{"formula": "PdS2", "sg": "Pnnm", "xc": "r2SCAN meta-GGA", "EFG tensor eigenvalue V_zz for S [×10²¹ V/m²]": 15.4, "sulfur electric field gradient (EFG) asymmetry parameter": 0.13, "magnitude of the S quadrupole coupling constant [MHz]": 25.8, "highest ν_NQR(S) [MHz]": 12.9}
{"formula": "TmTe3", "sg": "Cmcm", "xc": "r2SCAN+rVV10", "L* value": 76, "a* value": 9, "b* value": 28, "C* value in CIELAB color space": 29}
{"formula": "Zr-Be-Zn compound Zr2Be2Zn", "sg": "Cmmm", "xc": "r2SCAN meta-GGA", "nearest-neighbour Be–Be distance [angstrom]": 2.21, "distance between the nearest beryllium and zinc atoms [angstrom]": 2.54, "distance between the nearest zirconium and beryllium atoms [angstrom]": 2.64}
{"formula": "Ir-Pd-Zn-In compound IrPdZnIn", "sg": "F-43m", "xc": "r2SCAN meta-GGA", "imaginary dielectric function ε_2 (interband only) at 3 eV": 8.0, "imaginary dielectric function ε_2 (interband only) at 5 eV": 6.5}
{"formula": "Y4CuAt5", "sg": "C2/m", "xc": "r2SCAN+rVV10", "N(E_F) [per eV per atom]": 0.32}
{"formula": "vanadium antimonide (VSb)", "sg": "Pmma", "xc": "r2SCAN+rVV10", "V 3d partial density of states at the Fermi level per eV per V atom": 0.85, "Sb 5s partial density of states at the Fermi level per eV per Sb atom": 0.032, "Sb 5p partial density of states at the Fermi level per eV per Sb atom": 0.35}
{"formula": "LaPtSi2", "sg": "Cmcm", "xc": "r2SCAN meta-GGA", "remark": "metallic, and in good metals electrons carry most of the heat", "κ_e (Wiedemann–Franz, 300 K) [W m⁻¹ K⁻¹]": 38, "bulk-to-shear modulus ratio": 1.92, "longitudinal sound velocity v_L [km/s]": 5.06, "transverse sound velocity [km/s]": 2.81, "mean sound speed [km/s]": 3.13, "Debye temp. [K]": 345, "minimum lattice thermal conductivity κ_min [W m⁻¹ K⁻¹]": 0.81}
{"formula": "lanthanum zinc scandium selenide (La2ZnScSe5)", "sg": "Cmc21", "xc": "r2SCAN meta-GGA", "distance between the nearest zinc and selenium atoms [angstrom]": 2.39, "distance between the nearest scandium and selenium atoms [angstrom]": 2.71, "distance between the nearest lanthanum and selenium atoms [angstrom]": 3.05}
{"formula": "Nb6VSn", "sg": "Pm-3", "xc": "r2SCAN meta-GGA", "V-projected spin moment magnitude from a calculation with spin-orbit coupling [μB]": 1.22, "total spin moment (SOC included) [μB per formula unit]": 0.73}
{"formula": "Y-Ti-Al compound Y3Ti2Al9", "sg": "Immm", "xc": "r2SCAN meta-GGA", "C44 [GPa]": 59.0, "C55 [GPa]": 71.7, "C66 [GPa]": 83.5}
{"formula": "Sr-Pd-Ga compound SrPdGa", "sg": "P-6m2", "xc": "r2SCAN meta-GGA", "magnitude of the Pd quadrupole coupling constant [MHz]": 85.8, "highest ν_NQR(Pd) [MHz]": 25.7, "EFG tensor eigenvalue V_zz for Ga [×10²¹ V/m²]": 8.96, "gallium electric field gradient (EFG) asymmetry parameter": 0.00, "magnitude of the Ga quadrupole coupling constant [MHz]": 37.1, "highest ν_NQR(Ga) [MHz]": 18.5}
{"formula": "Y-Fe-Al compound YFe3Al9", "sg": "C2/m", "xc": "r2SCAN meta-GGA", "mean atoms-in-molecules (AIM) basin volume for Y [Å^3]": 15.2, "mean atoms-in-molecules (AIM) basin volume for Fe [Å^3]": 21.7, "mean atoms-in-molecules (AIM) basin volume for Al [Å^3]": 12.8}
{"formula": "BaRhO3", "sg": "P63/mmc", "xc": "r2SCAN meta-GGA", "E_form [eV/atom]": -1.86}
{"formula": "Pd-Au-Al compound Pd6AuAl2", "sg": "Fmmm", "xc": "r2SCAN meta-GGA", "electronic density of states N(E_F) with SO coupling [per eV per atom]": 0.36}
{"formula": "C30H38N6O4", "sg": "P-1", "xc": "r2SCAN+rVV10", "splitting of the top two valence bands [eV]": 1.25}
{"formula": "titanium telluride (Ti5Te8)", "sg": "C2/m", "xc": "r2SCAN+rVV10", "mean atomic volume [Å^3/atom]": 25.7}
{"formula": "lanthanum yttrium silicide (LaY2Si4)", "sg": "Immm", "xc": "r2SCAN meta-GGA", "plasma energy ħω_p [eV]": 3.11, "root-mean-square Fermi velocity [×10⁵ m/s]": 4.74, "resistivity–mean free path product (ρλ) [×10⁻¹⁶ Ω m²]": 27.2, "ħω_p,min [eV]": 2.07, "largest principal value of ω_p [eV]": 4.10, "ρλ product along the best axis [×10⁻¹⁶ Ω m²]": 15.2}
{"formula": "cesium lithium arsenide (CsLiAs)", "sg": "C2/m", "xc": "r2SCAN+rVV10", "magnitude of the Li quadrupole coupling constant [MHz]": 0.197, "highest ν_NQR(Li) [MHz]": 0.099, "EFG tensor eigenvalue V_zz for As [×10²¹ V/m²]": 31.2, "arsenic electric field gradient (EFG) asymmetry parameter": 0.07, "magnitude of the As quadrupole coupling constant [MHz]": 235, "highest ν_NQR(As) [MHz]": 117}
{"formula": "C20H34N4O8Pd", "sg": "P-1", "xc": "r2SCAN+rVV10", "number of 2p electrons per nitrogen atom in filled states": 2.5, "VBM-referenced center of mass of the occupied N 2p partial DOS [eV]": -6.56, "number of 1s electrons per hydrogen atom in filled states": 0.7, "VBM-referenced center of mass of the occupied H 1s partial DOS [eV]": -4.89, "number of 4d electrons per palladium atom in filled states": 8.6, "VBM-referenced center of mass of the occupied Pd 4d partial DOS [eV]": -1.38}
{"formula": "thallium indium plutonium bromide (Tl2InPuBr6)", "sg": "P21/c", "xc": "r2SCAN+U", "E_form [eV/atom]": -1.34}
{"formula": "MgMnPdAu", "sg": "F-43m", "xc": "r2SCAN meta-GGA", "C11 [GPa]": 131, "C12 [GPa]": 106, "C44 [GPa]": 71.5}
{"formula": "Sr-La-Zn compound Sr2LaZn", "sg": "P4mm", "xc": "r2SCAN meta-GGA", "fractional change in magnetic moment per fractional change in volume": -0.22, "bulk modulus (K) [GPa]": 20.9}
{"formula": "vanadium nickel silicide (VNi14Si)", "sg": "P4/mmm", "xc": "r2SCAN meta-GGA", "E_form [eV/atom]": -0.13}
{"formula": "indium gallium aluminum antimonide (InGaAlSb3)", "sg": "Imm2", "xc": "r2SCAN+rVV10", "magnitude of the Ga quadrupole coupling constant [MHz]": 2.07, "highest ν_NQR(Ga) [MHz]": 1.05, "EFG tensor eigenvalue V_zz for Al [×10²¹ V/m²]": 0.26, "aluminum electric field gradient (EFG) asymmetry parameter": 0.50, "magnitude of the Al quadrupole coupling constant [MHz]": 0.922, "highest ν_NQR(Al) [MHz]": 0.265}